First-principles data

Fr2AsCl5 (space group I4mm), +1.5% biaxial strain parallel to (001) | r²SCAN+SOC | strain energy Es: 0.685 meV/atom | mean in-plane stress (negative in compression): 0.197 GPa
InVO4 (space group Cmcm), +0.75% shear strain between [010] and [001] | r²SCAN | strain energy Es: 0.117 meV/atom | tangential stress: 0.367 GPa
Al2S2Te (space group C2/m) | r²SCAN+D3(BJ) | harmonic average of the effective mass of holes over crystal directions: 0.367 m0 | maximum zone-centre phonon frequency ω_max of the modelled cell: 480.9 cm^-1
HfSn2O6 (space group P-31m) | MACE-MPA-0+D3(BJ) (machine-learned potential) | formation energy: -2.45 eV/atom